r2SCAN+D3(BJ)-ATM gives a (112̄0)-oriented CsPdO₆I surface (P312) (7.7 Å thick layer) an ionization potential (IP) of 6.18 eV. HSE06 hybrid DFT predicts that a (110)-oriented SrBiBS₄ surface (C2/m) (11.2 Å thick layer) has an ionization potential (IP) of 6.02 eV.